Q: What does GAM give for TaNbAsP3 (P1)?
A: The energy of mixing from TaNbAs4 and TaNbP4 in the Cm structure is 8.338 meV/atom.